* Fe4Pt2Pd3 (space group C2/m): r²SCAN+rVV10 (remark: doubtful: it includes the strain energy of another functional's geometry) formation enthalpy -0.21 eV/atom
* hexagonal PuH3 (plutonium(III) hydride) (space group No. 194), hafnium substituting for plutonium, site fraction 1/6: PBEsol+SOC D(E) averaged from about 0.4 eV below to about 0.4 eV above EF 0.969 states/eV per atom, net spin magnetisation per cell 22.96 Bohr magnetons, highest spin moment of any atom 4.519 Bohr magnetons, maximum on-site orbital magnetic moment (absolute value) 2.599 Bohr magnetons